Computed values

1. Ti4C2SbTe (P-6m2): r2SCAN meta-GGA unscreened Drude plasma energy 3.87 eV, minimum Drude plasma frequency over polarization directions 2.93 eV, lowest plasmon energy ħω_pl 19.43 eV, plasmonic quality factor −ε_1/ε_2 at 633 nm 0.14, solar absorptivity of the opaque material 44 %, luminous transmittance of a 10 nm thick film 34 %
2. CrFeAs (P-62m): r2SCAN meta-GGA shortest Fe–As distance 2.42 Å, shortest Cr–As distance 2.58 Å